Simulation summary

a-HfO₂ functionalized with OH at 6.7 groups/nm², surface Hf atom (bonded to 7 O; 2.6 Å below the adsorbate-free surface's top heavy atom) beside intact adsorbed Zr(NMe2)4, 0.84 nm⁻² coverage by PBEsol ΔSCF on r²SCAN+rVV10 geometries (remark: its lab check passed, but had no case like this; one small patch, and a learned potential made the glass; its calibration, in a metal, may not carry over; at best metastable, as a reacted form is lower; a bond of the surface opens; less sure for a transition metal in a compound) → core-level Hf 4f7/2 binding energy (from the vacuum level of the adsorbate-free surface, calibrated to one measured line) 20.69 eV